DFT results

When stepped Cu(100) with a single Cu adatom and a close-packed step having Ni at every second edge position is calculated with r2SCAN+rVV10 (remark: the added element's arrangement is assumed), the total-energy difference, adatom at the base of the step minus adatom on the terrace is -0.552 eV.